| Formula | Symmetry | Theory | Result |
|---|---|---|---|
| AgNp<sub>4</sub>O<sub>12</sub> | P-1 | r²SCAN shifted to the HSE06 gap | index of refraction at 589 nm along a principal axis tilted 55° from a 2.20; index of refraction at 589 nm for light polarized 30° from the c-axis 2.28; refractive index at 589 nm for light polarized at 36° to b 2.36 |
| KCdVBr<sub>6</sub> | C2/c | r²SCAN+U+rVV10 shifted to the HSE06 gap | index of refraction at 589 nm for light polarized 14° from the c-axis 1.90; refractive index n along [010] at λ = 589 nm 1.95; index of refraction at 589 nm along a principal axis tilted 15° from a 1.96 |
| C<sub>11</sub>H<sub>15</sub>ClN<sub>2</sub>O<sub>2</sub> | P2<sub>1</sub>/m | r²SCAN+rVV10 shifted to the HSE06 gap | refractive index n along [010] at λ = 589 nm 1.57; index of refraction at 589 nm along a principal axis tilted 39° from a 2.04; index of refraction at 589 nm for light polarized 27° from the c-axis 2.18 |
| Bi(SO<sub>3</sub>)F | P2<sub>1</sub>/m | r²SCAN shifted to the HSE06 gap | RI at 589 nm (along a) 1.76; refractive index n along [010] at λ = 589 nm 1.90; real part of the refractive index for E ∥ c at 589 nm 1.90 |